When a Ga atom (bonded to 4 O at 1.81 to 1.88 Å) in amorphous InGaZnO4 (cooled at 3 K/ps) (defect-free, quenched sample 2) is calculated with LAK on r2SCAN geometries (remark: such values missed their lab check; a learned potential made the glass), the ⁷¹Ga NMR quadrupolar coupling parameter C_Q is 18.6 MHz.